* elementary step TaBr5* + AlH2* → TaBr4* + AlH2Br* on Al-terminated Al3Ta(110): harmonic transition-state theory on rev-vdW-DF2 (remark: this method missed its lab check on barriers; only an estimate, as no saddle converged) log10 k_fwd (s⁻¹ per site, unit coverages) at 200 °C 12.5, log10 k_fwd (s⁻¹ per site, unit coverages) at 300 °C 12.5, log10 k_fwd (s⁻¹ per site, unit coverages) at 400 °C 12.5, log10 kb (s⁻¹ per site, unit coverages) at 300 °C -1.5
* wurtzite AlN [P6_3mc, hexagonal], potassium incorporated on the aluminum sublattice, BTE-RTA, T = 300 K, q = -2, n_def = 1e20 cm⁻³, carrier-phonon scattering not included: PBEsol (partly with r2SCAN force constants) + T-matrix and Boltzmann transport (remark: the same calculation in r2SCAN missed its lab check on dopants that give free carriers; the defect's scattering is probably a little low) phonon frequency at 50% cumulative lattice thermal conductivity 4.8 THz, phonon mean free path ℓ at which the normalised accumulated κ is 50% 91 nm
* substitutional N at the O site in a-InGaZnO with In:Ga:Zn = 2:1:3, at an O site originally bonded to Ga at 1.86 Å, Zn at 1.95 Å, Ga at 1.95 Å: r2SCAN (remark: a learned potential made the glass; not checked against measurements, and a related check on crystals missed; a single hole may be bound too weakly; one site in one model) effective electron correlation energy (U) -0.22 eV
* amorphous Ga2O3, O atom (bonded to 3 Ga at 1.83 to 1.96 Å), defect-free, quenched sample 3: LAK on r2SCAN geometries (remark: such values missed their lab check; a learned potential made the glass) electric quadrupole coupling constant C_Q of the O-17 nucleus 5.40 MHz
* the gas-phase dissociative ionization e⁻ + SiH3(OAc) → SiH2(OAc) + H⁺ + 2 e⁻: r2SCAN-D4//ωB97X-D3(BJ) (remark: not checked against measurements) thermodynamic threshold energy at 0 K 17.38 eV
* gas-phase ion-pair formation e⁻ + MoCl2(OEt) → MoCl2⁻ + OEt⁺ (rearranged) + e⁻: CCSD(T)//ωB97X-D3(BJ) (remark: not checked against measurements) thermodynamic threshold energy at 0 K 7.84 eV
* hydroxylated (0001) surface of α-Al2O3 with a bridging OH density of 15.3 nm⁻², reaction O-H* + O-SiHCl2* → (O)2SiHCl* + HCl (later ligand exchange; following O-H* + SiHCl3 → O-SiHCl2* + HCl; the grafted Si is bonded to one O of the surface), surface supercell of 1.37 nm²: transition-state theory on r2SCAN+rVV10 (remark: this method missed its lab check on barriers; the products lie above the transition state) log₁₀ of the first-order rate constant for barrier crossing at 100 °C, in s⁻¹ 6.4, log₁₀ of the first-order rate constant for barrier crossing at 200 °C, in s⁻¹ 7.6, log₁₀ of the first-order rate constant for barrier crossing at 300 °C, in s⁻¹ 8.4, log₁₀ of the first-order rate constant for barrier crossing at 400 °C, in s⁻¹ 9.0
* monoclinic (P21/c) HfO2 with Al on 18.8% of the cation sites and compensating vacancies on 4.69% of the O sites, stress-free, one quasi-random Hf26Al6O61 cell: LDA (remark: not checked against measurements) shortest cell edge in the pseudocubic setting 5.017 angstrom, second-longest pseudocubic lattice parameter 5.045 angstrom, longest pseudocubic lattice parameter 5.187 angstrom
* tetragonal (P42/nmc) Hf0.5Zr0.5O2 with Ca on 3.12% of the cation sites, compensating vacancies on 1.56% of the O sites and uncompensated vacancies on 1.56% of the O sites, stress-free, one quasi-random Zr16Hf15CaO62 cell: r2SCAN+rVV10 V/N_cation 33.28 Å3
* hexagonal La2RhSi3 [P6/mmm, hexagonal], r2SCAN-optimized geometry: HSE06 average Fermi velocity 5.21 ×10⁵ m/s
* transition state for WCl5 + cyclo[NHSiH2NHSiH2] → W(NHSiH2NHSiH2Cl)Cl4 in the gas phase, doublet path; second reactant: a molecular model of a silazane ring of two Si; surface modeled: silicon nitride: ωB97X-D3(BJ) length of the developing silicon–chlorine bond 2.31 angstrom, MBO(Si···Cl) for the bond being formed 0.64
* cubic In2O3, interstitial iron (Fe_i) diffusion, path: the lowest for long-range travel, charge +2: r2SCAN (remark: a rival form or path lies close; not checked against measurements) migration volume ΔVm = ∂Em/∂P 3.9 Å3
* 1.85 at.% Bi-substituted Ge (Fd-3m, impurity density 8.1×10²⁰ cm⁻³), neutral dopants in a periodic supercell, undoped r2SCAN lattice parameters, without SOC, CBM taken at L: r2SCAN (remark: the same calculation in HSE06 missed its lab check; the sampled k-points may miss some valleys) optical band gap widening (undoped host, same electron concentration, jellium background) 0.513 eV, electron optical effective mass (undoped host, same electron concentration, jellium background) 0.176 mₑ, unscreened plasma energy ħω_p of the undoped host at the same electron density in jellium 2.52 eV
* C [Fd-3m], interstitial Cr: G0W0@r2SCAN + r2SCAN relaxation energies (remark: a lower state may be missing; less sure for a partly filled d or f shell; a charge may not be stable; the host's gap may be too narrow; a doubtful quasiparticle; not converged with the cell's size; not checked against measurements) (-/2-) CTL above the VBM 5.66 eV
* amorphous indium gallium zinc oxide with an atomic ratio of In:Ga:Zn = 1:2:1, Ga atom (bonded to 4 O; 3.18 Å from the defect) (the higher in coupling of 2 such) at interstitial H (charge +1; as a hydroxyl; nearest metals Zn at 2.5 Å, Zn at 2.5 Å, Zn at 2.5 Å, Ga at 3.2 Å and Ga at 3.2 Å): r2SCAN (remark: such values missed their lab check; a learned potential made the glass) NQCC C_Q for Ga-71 14.0 MHz, electric field gradient asymmetry parameter 0.29
* the gas-phase dissociative electron attachment e⁻ + MoFCl5 → MoFCl4⁻ + Cl: r2SCAN-D4//ωB97X-D3(BJ) (remark: not checked against measurements) thermodynamic threshold energy at 0 K -1.97 eV
* isolated neutral V–Zr diatomic system, most stable electronic state found, E = 0 for the dissociated atoms: scalar-relativistic ωB97M-V (remark: not checked against measurements) interaction energy ΔE_int at 0.25 Å 9560.8 eV, interaction energy ΔE_int at 0.3 Å 6345.5 eV, interaction energy ΔE_int at 0.35 Å 4279.0 eV, interaction energy ΔE_int at 0.4 Å 2950.0 eV, interaction energy ΔE_int at 0.45 Å 2114.0 eV, interaction energy ΔE_int at 0.5 Å 1554.4 eV
* the reaction CH3CHCHC* → CH2CHCHC* + H* on Ru(10-11): rev-vdW-DF2 (remark: not checked against measurements) reaction energy with each species adsorbed separately -0.60 eV
* perovskite SrTiO3 with 1 Hf for Ti in 4 formula units, (111) film clamped to the lattice of SrRuO3, space group P1, pseudocubic axes a ≤ b ≤ c: LDA (remark: the same calculation in r2SCAN+rVV10 missed its lab check; for one orientation of the dopants; the cell is polar, so this may be a frozen ferroelectric's response; r2SCAN+rVV10 missed a lab check of how strain shifts anatase's soft mode; omits the quantum motion that keeps real SrTiO3 non-polar) soft TO mode frequency for E ∥ a 52 1/cm, soft-mode frequency (E ∥ b) 72 1/cm, c-axis soft-mode frequency 137 1/cm, a-axis soft-mode contribution normalized to the a-axis ionic dielectric constant 0.21, b-axis soft-mode contribution normalized to the b-axis ionic dielectric constant 0.17, proportion of the ionic dielectric response along c arising from the soft phonon 0.19
* dissociation of adsorbed SiCl2 into adsorbed SiCl and Cl on Si-precovered Mo(110) (14.3 Si atoms per nm²), A = 1.12 nm²: r2SCAN+rVV10//rev-vdW-DF2 (remark: the same calculation in rev-vdW-DF2 missed its lab check on clean surfaces' barriers; the surface itself rearranges; the layer rearranges into a higher form than its reference, and a lower one may exist) reaction barrier measured from the adsorbed reactant 0.64 eV
* amorphous indium gallium zinc oxide with an atomic ratio of In:Ga:Zn = 3:1:1, In atom (bonded to 5 O; 3.31 Å from the defect) at an O vacancy (charge 0; the missing O was bonded to 2 In and 1 Zn; nearest metals In at 1.7 Å, Zn at 1.8 Å, In at 1.9 Å, In at 3.3 Å and Zn at 3.3 Å): r2SCAN (remark: not checked against measurements; a learned potential made the glass; it may ionize in a larger cell; includes a lasting rearrangement of the glass; with the core hole its sign may differ) initial-state In 1s binding energy relative to the average for indium in the defect-free film 0.09 eV, In 1s BE shift (initial state only, same atom, defective minus pristine) 0.13 eV
* gaseous WF2Cl3, name: trichlorodifluorotungsten: binary-encounter-Bethe (BEB) theory on Hartree-Fock orbitals with an ωB97M-V threshold (remark: not checked against measurements; Hartree-Fock's electronic state may differ from DFT's) total electron-impact ionization cross section at 10 eV 0.0402 Å², total electron-impact ionization cross section at 12 eV 0.177 Å², total electron-impact ionization cross section at 15 eV 1.09 Å², total electron-impact ionization cross section at 20 eV 3.88 Å², total electron-impact ionization cross section at 30 eV 8.47 Å², total electron-impact ionization cross section at 50 eV 12.6 Å²
* reaction Ti(CH3C(CH3)O)* → Ti* + CH3C(CH3)O* on Al-terminated γ-TiAl(110): rev-vdW-DF2 (remark: this method puts whole depositions too far uphill) reaction energy with each species adsorbed separately 0.77 eV
* polar o-ZrO2 with 3.12% of the cations replaced by Ba and 1.56% of the O sites left vacant as compensation, (111)-oriented film at -2% biaxial strain, single Zr31BaO63 special quasirandom structure: r2SCAN+rVV10 V/N_cation 33.38 Å3, average polar anion displacement relative to the fluorite structure 0.310 angstrom, (σxx + σyy)/2 with z along the plane normal, tensile positive -8.0 GPa